[PBEsol+DMFT at 600 K with J = 0.32 eV and a fixed double counting, paramagnetic] hexagonal NbVN₂ (P6₃/mmc, #194), j: 0.32, double counting: fixed, bands: pbesol, kelvin: 600: paramagnet's gap by DMFT = 0.0 eV, mass enhancement by DMFT = 1.44, electronic heat capacity coefficient γ by DMFT, per formula unit = 7.5 mJ/(mol K²), paramagnet's largest lasting local moment along one axis by DMFT = 0.40 μB, largest instantaneous local moment along one axis by DMFT = 1.69 μB